Simulation summary

[DFT (r2SCAN)] Cu2P in Fm-3m: heat of formation = -0.12 eV/atom
[r2SCAN+rVV10] NbO2(ClO2) in Ima2: heat of formation = -1.51 eV/atom
[DFT (r2SCAN)] SrCd2As2 in P-3m1: heat of formation = -0.79 eV/atom
[DFT (r2SCAN)] LuNi2B in P6_222: heat of formation = -0.55 eV/atom
[r2SCAN+rVV10] TaNbO2Cl4 in Cm: heat of formation = -2.15 eV/atom
[HSE06+D3] AlGeSe in P2/m: heat of formation = -0.52 eV/atom
[r2SCAN+rVV10] MnAlSi in Fdd2: heat of formation = -0.28 eV/atom
[r2SCAN+rVV10] Cs2O in Pbcn: heat of formation = -1.14 eV/atom; vs observed: Cs2O (hexagonal, R-3m): formation enthalpy = -346 kJ/mol, or -1.195 eV/atom (298 K)
[r2SCAN+rVV10] Fr2NaSbI6 in I4/m: heat of formation = -1.15 eV/atom
[DFT (r2SCAN)] Li2IrPt in P-6m2: heat of formation = -0.44 eV/atom
[r2SCAN+rVV10] ordered SrI0.5Cl1.5 in Pn-3m: heat of formation = -2.57 eV/atom
[r2SCAN+rVV10] Ti3Mo3Al2 in R32: heat of formation = -0.28 eV/atom